Calculated properties

crystal	symmetry	system	theory	remark	V_O diffusion barrier E_mig for transport in all three directions at the HSE06 level [eV]
LuCrO3	Pnma	ion: O, by: vacancy, directions: 3	a search for hops corrected in HSE06 (with a learned potential, which alone relaxed some or all structures)	here with no correction for the supercell's size	1.18
orthorhombic AgNbO3	Cmcm, orthorhombic	-	a search for hops corrected in HSE06 (with a learned potential, which alone relaxed some or all structures)	here with no correction for the supercell's size	0.32
orthorhombic La2CoO4	-	-	HSE06 (on a learned potential's structures, which DFT didn't relax again where its forces were small, with any size correction from that potential's own relaxations, and in HSE06's lattice)	here with no correction for the supercell's size	1.12
bixbyite In2O3	-	-	a search for hops corrected in HSE06 (with a learned potential, which alone relaxed some or all structures)	-	0.81
AlTaO4	I41md	ion: O, by: vacancy, directions: 3	a search for hops corrected in HSE06 (with a learned potential, which alone relaxed some or all structures)	here with no correction for the supercell's size	0.87
double perovskite Ba2ScNbO6	Fm-3m	ion: O, by: vacancy, directions: 3	a search for hops corrected in HSE06 (with a learned potential, which alone relaxed some or all structures)	-	1.04
cubic perovskite SrSiO3	-	ion: O, by: vacancy, directions: 3	a search for hops corrected in HSE06 (with a learned potential, which alone relaxed some or all structures)	here with no correction for the supercell's size	0.06
orthorhombic SrZrO3	Cmcm, orthorhombic	-	a search for hops corrected in HSE06 (with a learned potential, which alone relaxed some or all structures)	here with no correction for the supercell's size	0.56
monoclinic Hf2SnO6	C2/m, monoclinic	ion: O, by: vacancy, directions: 3	a search for hops corrected in HSE06 (with a learned potential, which alone relaxed some or all structures)	here with no correction for the supercell's size	1.50
wolframite-type ScNbO4	P2/c	-	a search for hops corrected in HSE06 (with a learned potential, which alone relaxed some or all structures)	here with no correction for the supercell's size	1.59
orthorhombic InGaSnO5	Pnma, orthorhombic	ion: O, by: vacancy, directions: 3	HSE06 (on a learned potential's structures, which DFT didn't relax again where its forces were small, with any size correction from that potential's own relaxations, and in HSE06's lattice)	here with no correction for the supercell's size	2.54
tetragonal LuCu2O4	I41/a, tetragonal	-	HSE06 (on a learned potential's structures, which DFT didn't relax again where its forces were small, with any size correction from that potential's own relaxations, and in HSE06's lattice)	-	0.85
pyrochlore Mn2In2O7	-	-	HSE06 (on a learned potential's structures, which DFT didn't relax again where its forces were small, with any size correction from that potential's own relaxations, and in HSE06's lattice)	here with no correction for the supercell's size	0.82
ZnO	-	-	a search for hops corrected in HSE06 (with a learned potential, which alone relaxed some or all structures)	here with no correction for the supercell's size	1.56
orthorhombic SrSnO3	Cmcm, orthorhombic	-	a search for hops corrected in HSE06 (with a learned potential, which alone relaxed some or all structures)	-	0.73
2H-BaMnO3	P63/mmc, hexagonal	ion: O, by: vacancy, directions: 3	HSE06 (on a learned potential's structures, which DFT didn't relax again where its forces were small, with any size correction from that potential's own relaxations, and in HSE06's lattice)	-	2.63
A-site-ordered perovskite SrCu3Sn4O12	-	-	a search for hops corrected in HSE06 (with a learned potential, which alone relaxed some or all structures)	here with no correction for the supercell's size	0.93
Ba2HfTiO6	P4mm	ion: O, by: vacancy, directions: 3	a search for hops corrected in HSE06 (with a learned potential, which alone relaxed some or all structures)	-	1.49
GdAlO3 perovskite	-	ion: O, by: vacancy, directions: 3	a search for hops corrected in HSE06 (with a learned potential, which alone relaxed some or all structures)	here with no correction for the supercell's size	0.59
tetragonal SrHfO3	I4/mcm	-	HSE06 (on a learned potential's structures, which DFT didn't relax again where its forces were small, with any size correction from that potential's own relaxations, and in HSE06's lattice)	here with no correction for the supercell's size	0.57
tetragonal Ba4Hf3O10	I4/mmm, tetragonal	-	a search for hops corrected in HSE06 (with a learned potential, which alone relaxed some or all structures)	here with no correction for the supercell's size	1.78
cubic MgMo2O4	Fd-3m, cubic	-	a search for hops corrected in HSE06 (with a learned potential, which alone relaxed some or all structures)	here with no correction for the supercell's size	1.70
orthorhombic CdTiO3	Pna21, orthorhombic	ion: O, by: vacancy, directions: 3	a search for hops corrected in HSE06 (with a learned potential, which alone relaxed some or all structures)	here with no correction for the supercell's size	0.39
orthorhombic HfO2	Pca21, orthorhombic	-	a search for hops corrected in HSE06 (with a learned potential, which alone relaxed some or all structures)	here with no correction for the supercell's size	0.91